Computed values

When a gallium atom occupying a platinum lattice site (GaPt) (site 3 of 3) in tetragonal Pt5Au [P4/mmm] (1 of 20 replaced) is calculated with r2SCAN+rVV10, the substitution energy E_sub is -1.84 eV.